Q: What does TASK give for the O interstitial near the amorphous Al2O3/bixbyite In2O3(001) interface (2.7 Å into the amorphous Al2O3 from interface 2, bonded to 1 Al + 1 In + 1 O at charge +2, bonded to 3 Al at charge -2) (remark: one site in one model; one charge is only metastable; the glass itself may hold the carrier; its depth differs with its charge; the same calculation in HSE06 missed its lab check)?
A: The transition level above valence band of bixbyite In2O3 (+1/0) is 0.33 eV.